First-principles data

compound	case	functional	result
fourth intermediate in the aqueous cleavage of the Si-N bond of Si(NH2)2F-NH2 (a cluster model of silicon nitride) by OH⁻	3 further explicit waters, etchant at 1 mol/L, associative path; at this point: adduct	ωB97M-V/SMD//B3LYP-D4	Si-N Wiberg bond order (bond to the leaving group) 0.31; intrinsic atomic orbital charge on the central Si 1.78 e; intrinsic atomic orbital charge on the leaving N -0.78 e; Si-O Wiberg bond order (new bond) 0.88
second intermediate in the aqueous cleavage of the Si-N bond of Si(OH)3-NH2 (a cluster model of silicon nitride) by NH2OH (by its O)	3 further explicit waters, etchant at 1 mol/L, associative path; at this point: adduct	ωB97M-V/SMD//B3LYP-D4	Si-N Wiberg bond order (bond to the leaving group) 0.41; intrinsic atomic orbital charge on the central Si 1.85 e; intrinsic atomic orbital charge on the leaving N -0.76 e
first saddle point along the path for aqueous-phase Si–N cleavage by H2F3⁻ in a SiF3–NHSiH3 cluster representing silicon nitride	3 further explicit waters, etchant at 1 mol/L, associative path; at this point: Si-F forms and H transfer	ωB97M-V/SMD//B3LYP-D4	Si-N Wiberg bond order (bond to the leaving group) 0.85; intrinsic atomic orbital charge on the central Si 2.04 e; intrinsic atomic orbital charge on the leaving N -1.21 e; Si-F Wiberg bond order (forming bond) 0.12
first Si-N cleavage intermediate (silicon nitride cluster model Si(NH2)2F-NHSiH3, etching species HF2⁻, aqueous)	6 further explicit waters, etchant at 1 mol/L, associative path; at this point: adduct	ωB97M-V/SMD//B3LYP-D4	Si-N Wiberg bond order (bond to the leaving group) 0.79; intrinsic atomic orbital charge on the central Si 1.85 e; intrinsic atomic orbital charge on the leaving N -1.18 e
the first transition state in the aqueous cleavage of the Si-N bond of Si(OH)3-N(SiH3)2 (a cluster model of silicon nitride) by water (helped by H2PO4⁻)	3 further explicit waters, etchant at 1 mol/L, associative path; at this point: Si-O forms	ωB97M-V/SMD//B3LYP-D4	Si-N Wiberg bond order (bond to the leaving group) 0.47; intrinsic atomic orbital charge on the central Si 1.86 e; intrinsic atomic orbital charge on the leaving N -1.11 e; Si-O Wiberg bond order (forming bond) 0.21
fifth transition state in the aqueous cleavage of the Si-N bond of SiH(NH2)2-NHSiH3 (a cluster model of hydrogen-rich nitride or polysilazane) by water (helped by H3PO4)	3 further explicit waters, etchant at 1 mol/L, associative path; at this point: Si-O breaks	ωB97M-V/SMD//B3LYP-D4	Si-N Wiberg bond order (bond to the leaving group) 0.69; intrinsic atomic orbital charge on the central Si 1.50 e; intrinsic atomic orbital charge on the leaving N -1.20 e
the first transition state in the aqueous cleavage of the Si-N bond of Si(SiH3)(NH2)2-NHSiH3 (a cluster model of silicon-rich nitride) by water	3 further explicit waters, in pure water, associative path; at this point: Si-O forms	ωB97M-V/SMD//B3LYP-D4	Si-N Wiberg bond order (bond to the leaving group) 0.81; intrinsic atomic orbital charge on the central Si 1.34 e; intrinsic atomic orbital charge on the leaving N -1.18 e; Si-O Wiberg bond order (forming bond) 0.11
second transition state in the aqueous cleavage of the Si-N bond of Si(NHSiH3)3-NH2 (a cluster model of silicon nitride) by water (helped by F⁻)	3 further explicit waters, etchant at 1 mol/L, associative path; at this point: Si-N breaks	ωB97M-V/SMD//B3LYP-D4	Si-N Wiberg bond order (bond to the leaving group) 0.20; intrinsic atomic orbital charge on the central Si 1.73 e; intrinsic atomic orbital charge on the leaving N -0.81 e
fourth intermediate in the aqueous cleavage of the Si-N bond of Si(NHSiH3)3-NH2 (a cluster model of silicon nitride) by water (helped by H3PO4)	3 further explicit waters, etchant at 1 mol/L, associative path; at this point: adduct	ωB97M-V/SMD//B3LYP-D4	Si-N Wiberg bond order (bond to the leaving group) 0.43; intrinsic atomic orbital charge on the central Si 1.69 e; intrinsic atomic orbital charge on the leaving N -0.74 e
sixth transition state in the aqueous cleavage of the Si-N bond of Si(NH2)3-NHSiH3 (a cluster model of silicon nitride) by two HF	3 further explicit waters, etchant at 1 mol/L, its parts already together, associative path; at this point: Si-N breaks	ωB97M-V/SMD//B3LYP-D4	Si-N Wiberg bond order (bond to the leaving group) 0.15; intrinsic atomic orbital charge on the central Si 1.83 e; intrinsic atomic orbital charge on the leaving N -0.99 e
third intermediate in the aqueous cleavage of the Si-N bond of Si(NH2)F2-NH2 (a cluster model of silicon nitride) by water (helped by H3PO4)	3 further explicit waters, etchant at 1 mol/L, associative path; at this point: adduct	ωB97M-V/SMD//B3LYP-D4	Si-N Wiberg bond order (bond to the leaving group) 0.47; intrinsic atomic orbital charge on the central Si 1.90 e; intrinsic atomic orbital charge on the leaving N -0.76 e
first intermediate in the aqueous cleavage of the Si-N bond of Si(NH2)2F-NHSiH3 (a cluster model of silicon nitride) by F⁻	4 further explicit waters, etchant at 1 mol/L, associative path; at this point: adduct	ωB97M-V/SMD//B3LYP-D4	Si-N Wiberg bond order (bond to the leaving group) 0.70; intrinsic atomic orbital charge on the central Si 1.77 e; intrinsic atomic orbital charge on the leaving N -1.17 e; Si-O Wiberg bond order (new bond) 0.44
the second intermediate in the aqueous cleavage of the Si-N bond of Si(NHSiH3)3-NH2 (a cluster model of silicon nitride) by water (helped by acetic acid)	3 further explicit waters, etchant at 1 mol/L, associative path; at this point: adduct	ωB97M-V/SMD//B3LYP-D4	Si-N Wiberg bond order (bond to the leaving group) 0.35; intrinsic atomic orbital charge on the central Si 1.72 e; intrinsic atomic orbital charge on the leaving N -0.77 e; Si-O Wiberg bond order (new bond) 0.68
the second intermediate in the aqueous cleavage of the Si-N bond of Si(NH2)2F-NHSiH3 (a cluster model of silicon nitride) by water	no further explicit waters, etchant at 1 mol/L, associative path; at this point: adduct	ωB97M-V/SMD//B3LYP-D4	Si-N Wiberg bond order (bond to the leaving group) 0.37; intrinsic atomic orbital charge on the central Si 1.78 e; intrinsic atomic orbital charge on the leaving N -0.94 e; Si-O Wiberg bond order (new bond) 1.03
first Si-N cleavage intermediate (silicon nitride cluster model Si(NH2)2(OH)-NH2, etching species OH⁻, aqueous)	3 further explicit waters, etchant at 1 mol/L, associative path; at this point: adduct	ωB97M-V/SMD//B3LYP-D4	Si-N Wiberg bond order (bond to the leaving group) 0.68; intrinsic atomic orbital charge on the central Si 1.74 e; intrinsic atomic orbital charge on the leaving N -1.00 e
first transition state in the aqueous cleavage of the Si-N bond of Si(OPO(OH)2)(OH)2-NHSiH3 (a cluster model of nitride in phosphoric acid) by HF with H3O⁺	3 further explicit waters, etchant at 1 mol/L, its parts already together, associative path; at this point: Si-F forms and H transfer	ωB97M-V/SMD//B3LYP-D4	Si-N Wiberg bond order (bond to the leaving group) 0.54; intrinsic atomic orbital charge on the central Si 1.91 e; intrinsic atomic orbital charge on the leaving N -0.95 e; Si-F Wiberg bond order (forming bond) 0.15
first TS of the aqueous Si(OH)3-N(CH3)2 + H3PO4 reaction (Si-N bond breaking, cluster model of SiCN)	3 further explicit waters, etchant at 1 mol/L, associative path; at this point: Si-O forms	ωB97M-V/SMD//B3LYP-D4	Si-N Wiberg bond order (bond to the leaving group) 0.53; intrinsic atomic orbital charge on the central Si 1.88 e; intrinsic atomic orbital charge on the leaving N -0.49 e; Si-O Wiberg bond order (forming bond) 0.09
fourth intermediate in the aqueous cleavage of the Si-N bond of SiF3-N(SiH3)2 (a cluster model of silicon nitride) by H2PO4⁻	3 further explicit waters, etchant at 1 mol/L, associative path; at this point: adduct	ωB97M-V/SMD//B3LYP-D4	Si-N Wiberg bond order (bond to the leaving group) 0.44; intrinsic atomic orbital charge on the central Si 1.92 e; intrinsic atomic orbital charge on the leaving N -1.10 e
third transition state for Si–N bond cleavage by aqueous HF in the silicon nitride cluster model Si(NH2)3-NHSiF3	3 further explicit waters, etchant at 1 mol/L, associative path; at this point: Si-O forms and H transfer	ωB97M-V/SMD//B3LYP-D4	Si-N Wiberg bond order (bond to the leaving group) 0.66; intrinsic atomic orbital charge on the central Si 1.78 e; intrinsic atomic orbital charge on the leaving N -1.20 e; Si-O Wiberg bond order (forming bond) 0.11
first TS of Si-N bond scission by HF in aqueous solution (Si(NH2)3-NHSiF3 cluster model of silicon nitride)	3 further explicit waters, etchant at 1 mol/L, associative path; at this point: Si-F forms	ωB97M-V/SMD//B3LYP-D4	Si-N Wiberg bond order (bond to the leaving group) 0.71; intrinsic atomic orbital charge on the central Si 1.77 e; intrinsic atomic orbital charge on the leaving N -1.22 e; Si-F Wiberg bond order (forming bond) 0.11
second intermediate (IM2) in the aqueous-phase, H2SO4-promoted hydrolysis of the Si-N bond of silicon nitride modeled as the cluster Si(OH)3-N(SiH3)2	3 further explicit waters, etchant at 1 mol/L, its parts already together, associative path; at this point: adduct	ωB97M-V/SMD//B3LYP-D4	Si-N Wiberg bond order (bond to the leaving group) 0.37; intrinsic atomic orbital charge on the central Si 1.85 e; intrinsic atomic orbital charge on the leaving N -1.10 e
intermediate IM1 of aqueous-phase Si-N bond hydrolysis facilitated by H3PO4 in the Si3N4 model cluster Si(NH2)F2-N(SiH3)2	3 further explicit waters, etchant at 1 mol/L, associative path; at this point: adduct	ωB97M-V/SMD//B3LYP-D4	Si-N Wiberg bond order (bond to the leaving group) 0.75; intrinsic atomic orbital charge on the central Si 1.87 e; intrinsic atomic orbital charge on the leaving N -1.31 e; Si-O Wiberg bond order (new bond) 0.60
fourth transition state in the aqueous cleavage of the Si-N bond of Si(NH2)F2-NH2 (a cluster model of silicon nitride) by H3PO4	3 further explicit waters, etchant at 1 mol/L, associative path; at this point: Si-O forms	ωB97M-V/SMD//B3LYP-D4	Si-N Wiberg bond order (bond to the leaving group) 0.52; intrinsic atomic orbital charge on the central Si 1.96 e; intrinsic atomic orbital charge on the leaving N -0.77 e; Si-O Wiberg bond order (forming bond) 0.07
first saddle point along the path for aqueous-phase Si–N cleavage by HF2⁻ in a Si(NH2)2F–NHSiH3 cluster representing silicon nitride	no further explicit waters, etchant at 1 mol/L, associative path; at this point: Si-F forms	ωB97M-V/SMD//B3LYP-D4	Si-N Wiberg bond order (bond to the leaving group) 0.75; intrinsic atomic orbital charge on the central Si 1.84 e; intrinsic atomic orbital charge on the leaving N -1.20 e; Si-F Wiberg bond order (forming bond) 0.11
second intermediate minimum on the reaction profile for Si–N scission by OH⁻ in the water-solvated silicon nitride model cluster Si(NH2)3-NHSiH3	3 further explicit waters, etchant at 1 mol/L, associative path; at this point: adduct	ωB97M-V/SMD//B3LYP-D4	Si-N Wiberg bond order (bond to the leaving group) 0.33; intrinsic atomic orbital charge on the central Si 1.72 e; intrinsic atomic orbital charge on the leaving N -0.97 e; Si-O Wiberg bond order (new bond) 0.60
the fourth transition state in the aqueous cleavage of the Si-N bond of SiF2-NH in the ring SiF2NH(SiH2NH)2 (a cluster model of silicon nitride) by water	3 further explicit waters, in pure water, associative path; at this point: Si-N breaks	ωB97M-V/SMD//B3LYP-D4	Si-N Wiberg bond order (bond to the leaving group) 0.21; intrinsic atomic orbital charge on the central Si 1.94 e; intrinsic atomic orbital charge on the leaving N -0.99 e
the second intermediate in the aqueous cleavage of the Si-N bond of Si(NH2)3-NHSiH3 (a cluster model of silicon nitride) by acetic acid	3 further explicit waters, etchant at 1 mol/L, associative path; at this point: adduct	ωB97M-V/SMD//B3LYP-D4	Si-N Wiberg bond order (bond to the leaving group) 0.69; intrinsic atomic orbital charge on the central Si 1.74 e; intrinsic atomic orbital charge on the leaving N -1.18 e; Si-O Wiberg bond order (new bond) 0.73
third intermediate in the aqueous cleavage of the Si-N bond of SiF3-NHSiH3 (a cluster model of silicon nitride) by HF2⁻ with NH4⁺	3 further explicit waters, etchant at 1 mol/L, its parts already together, associative path; at this point: adduct	ωB97M-V/SMD//B3LYP-D4	Si-N Wiberg bond order (bond to the leaving group) 0.43; intrinsic atomic orbital charge on the central Si 1.99 e; intrinsic atomic orbital charge on the leaving N -0.94 e
fifth intermediate in the aqueous cleavage of the Si-N bond of Si(NHSiH3)2(OH)-NHSiH3 (a cluster model of silicon nitride) by HF with H3PO4	3 further explicit waters, etchant at 1 mol/L, its parts already together, associative path; at this point: adduct	ωB97M-V/SMD//B3LYP-D4	Si-N Wiberg bond order (bond to the leaving group) 0.82; intrinsic atomic orbital charge on the central Si 1.81 e; intrinsic atomic orbital charge on the leaving N -1.17 e; Si-F Wiberg bond order (new bond) 0.49
second transition state in the aqueous cleavage of the Si-N bond of Si(OSiH3)2(NH2)-NHSiH3 (a cluster model of silicon oxynitride) by HF2⁻	3 further explicit waters, etchant at 1 mol/L, associative path; at this point: Si-F forms	ωB97M-V/SMD//B3LYP-D4	Si-N Wiberg bond order (bond to the leaving group) 0.70; intrinsic atomic orbital charge on the central Si 1.84 e; intrinsic atomic orbital charge on the leaving N -1.20 e; Si-F Wiberg bond order (forming bond) 0.13
eighth intermediate in the aqueous cleavage of the Si-N bond of Si(NH2)2(OH)-N(SiH3)2 (a cluster model of silicon nitride) by water (helped by H3PO4)	3 further explicit waters, etchant at 1 mol/L, associative path; at this point: adduct	ωB97M-V/SMD//B3LYP-D4	Si-N Wiberg bond order (bond to the leaving group) 0.42; intrinsic atomic orbital charge on the central Si 1.75 e; intrinsic atomic orbital charge on the leaving N -1.09 e
second intermediate in the aqueous cleavage of the Si-N bond of Si(CH3)(OH)2-NHSiH3 (a cluster model of SiCN) by HF with H3O⁺	3 further explicit waters, etchant at 1 mol/L, its parts already together, associative path; at this point: adduct	ωB97M-V/SMD//B3LYP-D4	Si-N Wiberg bond order (bond to the leaving group) 0.40; intrinsic atomic orbital charge on the central Si 1.82 e; intrinsic atomic orbital charge on the leaving N -0.95 e; Si-F Wiberg bond order (new bond) 0.52